DFT results

r2SCAN meta-GGA run on cubic perovskite RbUO3 finished: bulk elastic modulus = 145 GPa